DFT results

| Formula | Symmetry | Case | Method | Remark | Charge state stable across the entire band gap [e] |
|---|---|---|---|---|---|
| diamond cubic Si | Fd-3m | interstitial C next to interstitial C | HSE06 | shallow levels aren't counted | 0 |